Simulation summary

At the DFT-PBEsol level, Cu₆ZnSn in No. 187 shows a formation energy of -0.02 eV per atom.

At the DFT-r2SCAN level, MgCuGe in No. 129 shows a magnetic moment of 0.00 μB per atom.

At the r²SCAN+rVV10 level, a (101̄0)-oriented Ba₃YTe₂Se₃ surface in No. 193 shows a work function of 2.27 eV.

According to the learned potential PET-MAD, at its own relaxed structure and not DFT's, Rh₃In₂Po₂ in No. 166 has a volume in a learned potential, at its own relaxed structure of 21.26 Å³ per atom and a formation energy in a learned potential, at its own relaxed structures of -0.111 eV per atom.